rock salt Al0.75Sc0.25N with B on 2.08% of the cation sites, stress-free, one quasi-random Al35Sc12BN48 cell by r2SCAN+rVV10 (remark: not checked against measurements) -> unit-cell dimension a 4.173 angstrom
wurtzite Zn0.67Mg0.33O alloyed with Be at 16.7% of the cation sites, zero stress, one Zn24Mg16Be8O48 special quasirandom structure (SQS) by r2SCAN (remark: not checked against measurements) -> unit-cell dimension a 3.157 angstrom, unit-cell dimension along the c axis 5.021 angstrom
orthorhombic Pca2₁ Hf0.5Zr0.5O2, (011) film, equibiaxial strain -3%, one SQS realization, cell contents Hf16Zr16O64 by r2SCAN+rVV10 (remark: not checked against measurements) -> unit-cell dimension a 5.093 angstrom, cell parameter b 5.054 angstrom, unit-cell dimension along the c axis 5.054 angstrom
wurtzite GaN alloyed with Sc at 33.3% of the cation sites, (0001) film, equibiaxial strain +1%, one SQS realization, cell contents Ga32Sc16N48 by PBEsol (remark: not checked against measurements) -> unit-cell dimension a 3.332 angstrom, unit-cell dimension along the c axis 5.134 angstrom
polar Pca2₁ phase of ZrO2 with 6.25 cat.% Lu and compensating vacancies on 1.56% of O sites, (111) film, equibiaxial strain +2%, one SQS realization, cell contents Zr30Lu2O63 by LDA (remark: not checked against measurements) -> unit-cell dimension a 5.250 angstrom, cell parameter b 5.065 angstrom, unit-cell dimension along the c axis 5.088 angstrom
wurtzite GaN alloyed with Sc at 50% of the cation sites, (0001) film, equibiaxial strain 0%, one SQS realization, cell contents Ga24Sc24N48 by LDA (remark: not checked against measurements) -> unit-cell dimension a 3.358 angstrom, unit-cell dimension along the c axis 5.006 angstrom
AlN (wurtzite), Be content 8.33% and Zr content 8.33% of cation sites, zero stress, one Al40Be4Zr4N48 special quasirandom structure (SQS) by LDA (remark: not checked against measurements) -> unit-cell dimension a 3.119 angstrom, unit-cell dimension along the c axis 4.911 angstrom
polar orthorhombic (Pca21) HfO2 with Sc on 6.25% of the cation sites and compensating vacancies on 1.56% of the O sites, (001) film at +1% biaxial strain, one quasi-random Hf30Sc2O63 cell by r2SCAN+rVV10 (remark: not checked against measurements) -> unit-cell dimension a 5.276 angstrom, cell parameter b 5.069 angstrom, unit-cell dimension along the c axis 5.025 angstrom